DFT results

crystal  space group  case  functional  remark  result
Ga2NiSc  Cmcm, no. 63  (010)-oriented surface, 9.5 Å thick layer  PBEsol  -  computed E_gap 0.00 eV
ScMn2Al5  I4/mmm  neutral Sc vacancy, 32-atom cell, from the pure elements  HSE06  doubtful: it includes the strain energy of another functional's geometry  formation energy E_f 2.56 eV
AuLaO3  P21/m, no. 11  (100)-oriented surface, 11.4 Å thick layer  r2SCAN  -  electron affinity (EA) 2.39 eV
AlIn4AgTe8  P-42m, no. 111  substitutional Sb impurity at the Te site (next to 1 Ag and 2 In), 1/16 substitution  r2SCAN  doubtful  net spin magnetisation per cell 0.252 Bohr magnetons; highest spin magnetic moment among all atomic sites 0.089 Bohr magnetons
Zn3Mo2O9  P21/m  As substituting for Mo (site 2 of 2), 1 in 4  AM05  -  net spin magnetisation per cell 0.924 Bohr magnetons; highest spin magnetic moment among all atomic sites 0.139 Bohr magnetons
Pd2Ca3  P4/mbm, no. 127  -  r2SCAN  -  electronic density of states near the Fermi level (within about 0.4 eV) 0.421 states/eV per atom
ordered In0.5Al0.5Bi  I-42d, no. 122  (110)-oriented surface, 7.0 Å thick layer  sX-LDA  -  computed smallest direct gap 0.498 eV
Mg12In3Bi  P4/mmm  neutral Bi-on-Mg antisite (site 5 of 5), 32-atom cell, from the pure elements  PET-OMAD-S (machine-learned potential)  -  formation energy E_f 0.13 eV
Zn7SSe6  Imm2, no. 44  -  PBEsol  -  computed largest gap near EF 1.288 eV; computed energy gap between occupied and unoccupied states 1.288 eV
AlZn2Sc2  P4/mbm, no. 127  (100)-oriented surface, 13.4 Å thick layer  SG4  -  electronic density of states near the Fermi level (within about 0.2 eV) 0.802 states/eV per atom
scheelite-type TcCsO4  I41/a, no. 88  (100)-oriented surface, 9.0 Å thick layer  SOGGA  -  electron affinity (EA) 3.83 eV
LaSr2NaS4  P2/m, no. 10  neutral Sr vacancy defect (site 2 of 2), supercell size: 32 atoms  BLYP  -  net spin magnetisation per cell 2 Bohr magnetons; highest spin magnetic moment among all atomic sites 0.381 Bohr magnetons
SnTe3  P4/nmm  (110) surface, 9.3 Å film  MS-PBEl  doubtful  electron work function 4.19 eV
FeAlCa6O2  Fm-3m, no. 225  -  PBEsol  -  formation energy -1.05 eV atom⁻¹
O3-CoO2  -  free-standing 2D crystal, number of layers: 1  HSE06+D3(BJ)  -  valence band maximum below the vacuum level 9.60 eV
Ga2Pd6Sc  C2/m, no. 12  -  PBEsol  -  softest optical mode frequency at q = 0 (negative if unstable) 40.67 cm⁻¹